Calculated properties

Within rVV10, rhombohedral Lu2ZrN2 (space group R-3m, no. 166) is found to have a formation enthalpy of -1.4 eV/atom. cubic Mg3ZrIr4 (space group Im-3m, no. 229) was studied in optB88-vdW, where its formation enthalpy equals -0.6 eV/atom. tetragonal Ag4TiTe4 (space group I-42m, no. 121) was studied in PET-OMAD-S+D3(BJ) (machine-learned potential), where its formation enthalpy equals -0.1 eV/atom. orthorhombic Ca2Zn2Al (space group Immm, no. 71) was studied in r2SCAN, where its formation enthalpy equals -0.3 eV/atom. monoclinic Mg4PdAu3Al2 (space group C2, no. 5) was studied in optB86b-vdW (remark: doubtful: it includes the strain energy of another functional's geometry), where its formation enthalpy equals -0.5 eV/atom. Within r2SCAN, orthorhombic TaMoIrPt (space group Pmmm, no. 47) is found to have a formation enthalpy of -0.6 eV/atom. Within LDA, Ca2PdPt3 (space group R-3m) (remark: doubtful: it includes the strain energy of another functional's geometry) is found to have a formation enthalpy of -0.9 eV/atom. Ni2CuZn5 (space group I4/mmm) was studied in PBEsol, where its formation enthalpy equals -0.2 eV/atom. Within PBEsol, cubic Ca2AlNbO6 (space group Fm-3m, no. 225) is found to have a formation enthalpy of -3.0 eV/atom. monoclinic Ga3AlSb3As (space group Pm, no. 6) was studied in r2SCAN, where its formation enthalpy equals -0.3 eV/atom. Within HSE06+D3(BJ), rhombohedral Zr3Te5Se (space group R3, no. 146) is found to have a formation enthalpy of -1.1 eV/atom. Within PBEsol, monoclinic BiGaS3 (space group P2_1/m, no. 11) is found to have a formation enthalpy of -0.5 eV/atom.